Computed values

We ran LAK on r2SCAN geometries on an In atom (bonded to 6 O; 3.56 Å from the defect) at an O vacancy (charge 0; the missing O was bonded to 1 In, 1 Ga and 2 Zn; nearest metals In at 1.7 Å, Ga at 1.7 Å, Zn at 2.4 Å, Zn at 2.8 Å and In at 3.6 Å) in amorphous InGaZnO4 (remark: such values missed their lab check, which had only other elements; a learned potential made the glass) and found that its ¹¹⁵In quadrupole coupling C_Q (eQV_zz/h) is -137 MHz.